Calculated properties

At the r2SCAN with spin–orbit coupling level, monoclinic Sr2PdZrO6 (space group No. 14) shows a valence-band spin splitting Δv of 0.00 meV, an α (VB spin splitting) of 0.00 eV Å, a spin-orbit-induced spin splitting in the conduction band of 0.00 meV and a k-linear conduction-band spin-splitting coefficient of 0.00 eV Å.
According to r2SCAN with spin–orbit coupling, triclinic C22H16N2O (space group No. 1) has a valence-band spin splitting Δv of 0.00 meV and a spin-orbit-induced spin splitting in the conduction band of 0.00 meV.
At the r2SCAN with spin–orbit coupling level, rhombohedral Rb3Au3Sb2 (space group No. 166) shows a valence-band spin splitting Δv of 0.00 meV, an α (VB spin splitting) of 0.00 eV Å, a spin-orbit-induced spin splitting in the conduction band of 0.00 meV and a k-linear conduction-band spin-splitting coefficient of 0.00 eV Å.
At the r2SCAN with spin–orbit coupling level, rhombohedral Ca3Cd(CO3)4 (space group No. 155) shows a valence-band spin splitting Δv of 0.00 meV and a spin-orbit-induced spin splitting in the conduction band of 0.00 meV.
According to r2SCAN with spin–orbit coupling, Hg2OCl (space group C2/c) has a valence-band spin splitting Δv of 0.00 meV, an α (VB spin splitting) of 0.00 eV Å, a spin-orbit-induced spin splitting in the conduction band of 0.00 meV and a k-linear conduction-band spin-splitting coefficient of 0.00 eV Å.
According to r2SCAN with spin–orbit coupling, monoclinic CoGeS (space group No. 14) has a valence-band spin splitting Δv of 0.00 meV, an α (VB spin splitting) of 0.00 eV Å, a spin-orbit-induced spin splitting in the conduction band of 0.00 meV and a k-linear conduction-band spin-splitting coefficient of 0.00 eV Å.
At the r2SCAN with spin–orbit coupling level, triclinic C11H12Cl2N2OS (space group No. 2) shows a valence-band spin splitting Δv of 0.00 meV, an α (VB spin splitting) of 0.00 eV Å, a spin-orbit-induced spin splitting in the conduction band of 0.00 meV and a k-linear conduction-band spin-splitting coefficient of 0.00 eV Å.
At the r2SCAN with spin–orbit coupling level, monoclinic C10H11BrO3 (space group No. 9) shows a valence-band spin splitting Δv of 1 meV and a spin-orbit-induced spin splitting in the conduction band of 1 meV.
According to r2SCAN with spin–orbit coupling, triclinic K4ZrO4 (space group No. 2) has a valence-band spin splitting Δv of 0.00 meV, an α (VB spin splitting) of 0.00 eV Å, a spin-orbit-induced spin splitting in the conduction band of 0.00 meV and a k-linear conduction-band spin-splitting coefficient of 0.00 eV Å.
According to r2SCAN with spin–orbit coupling, C3H3N7O3 (space group P-1) has a valence-band spin splitting Δv of 0.00 meV, an α (VB spin splitting) of 0.00 eV Å, a spin-orbit-induced spin splitting in the conduction band of 0.00 meV and a k-linear conduction-band spin-splitting coefficient of 0.00 eV Å.
At the r2SCAN with spin–orbit coupling level, RhSeF (space group C2/m) shows a valence-band spin splitting Δv of 0.00 meV, an α (VB spin splitting) of 0.00 eV Å, a spin-orbit-induced spin splitting in the conduction band of 0.00 meV and a k-linear conduction-band spin-splitting coefficient of 0.00 eV Å.
According to r2SCAN with spin–orbit coupling, rhombohedral Ba2AuAs (space group No. 160) has a valence-band spin splitting Δv of 32 meV, an α (VB spin splitting) of 0.28 eV Å, a spin-orbit-induced spin splitting in the conduction band of 31 meV and a k-linear conduction-band spin-splitting coefficient of 0.49 eV Å.